Simulation summary

DFT-r2SCAN gives Rb2PbHgO4 (rubidium lead mercury oxide) (space group C2, No. 5) an effective mass of holes at 19° to the bc-plane normal of 2.3 m_e, a hole effective mass along b of 3.2 m_e and a hole eff. mass (19° from c) of 4.5 m_e.

DFT-r2SCAN predicts that Tb4Ni13C4 (terbium nickel carbide) (space group Cmmm, No. 65) has an interband contribution to ε_2 at 3 eV of 12 and an interband contribution to ε_2 at 5 eV of 7.5.

DFT-r2SCAN predicts that ScZrAg6 intermetallic (space group Pmm2, No. 25) has a bulk modulus B of 109 GPa.

DFT-r2SCAN predicts that KLiCrSe3 (potassium lithium chromium selenide) (space group P21/m, No. 11) has a m(Cr) of 2.79 Bohr magnetons.